* the gas-phase dissociation Ge(OH)3⁻ → Ge(OH)2 + OH⁻: ωB97M-V//ωB97X-D3(BJ) (remark: not checked against measurements) 0 K dissociation energy 2.83 eV
* the gas-phase dissociation FeF2⁻ → FeF + F⁻: ωB97M-V//ωB97X-D3(BJ) (remark: not checked against measurements; a ground state's spin is unsure) 0 K dissociation energy 3.97 eV
* gas-phase dissociation MnCp(OH)⁺ → MnCp + OH⁺: ωB97M-V//ωB97X-D3(BJ) (remark: not checked against measurements) 0 K dissociation energy 9.47 eV
* gas-phase dissociation SnCl3(NEtMe)⁺ → SnCl2(NEtMe)⁺ + Cl: ωB97M-V//ωB97X-D3(BJ) (remark: not checked against measurements; the ion is at best metastable) 0 K dissociation energy 3.02 eV
* gas-phase dissociation Zn(EtCp)2⁺ → Zn(EtCp) + EtCp⁺: ωB97M-V//ωB97X-D3(BJ) (remark: not checked against measurements; a ground state's spin is unsure) 0 K dissociation energy 3.45 eV
* gas-phase dissociation GaMe2(SiH3)⁺ → GaMe2 + SiH3⁺: ωB97M-V//ωB97X-D3(BJ) (remark: not checked against measurements) 0 K dissociation energy 2.71 eV
* gas-phase reaction SiF3(OSiH3)⁻ → SiF3 + SiH3O⁻: ωB97M-V//ωB97X-D3(BJ) (remark: not checked against measurements; the ion is at best metastable) 0 K dissociation energy 2.48 eV
* gas-phase dissociation SiMe3Br⁺ → SiMe3⁺ + Br: ωB97M-V//ωB97X-D3(BJ) (remark: not checked against measurements) 0 K dissociation energy 0.68 eV
* gas-phase dissociation PtMe(cod)⁺ → PtMe + cod⁺, cod: 1,5-cyclooctadiene: ωB97M-V//ωB97X-D3(BJ) (remark: not checked against measurements) 0 K dissociation energy 4.65 eV
* gas-phase dissociation Nb(vinyl)F4⁻ → NbF4 + C2H3⁻: ωB97M-V//ωB97X-D3(BJ) (remark: not checked against measurements) 0 K dissociation energy 3.81 eV
* AsCl2⁺ + NCO dissociation channel of isolated AsCl2(NCO)⁺: ωB97M-V//ωB97X-D3(BJ) (remark: not checked against measurements) 0 K dissociation energy 1.59 eV
* the gas-phase dissociation GaMe2F⁻ → GaMeF + CH3⁻: ωB97M-V//ωB97X-D3(BJ) (remark: not checked against measurements) 0 K dissociation energy 3.31 eV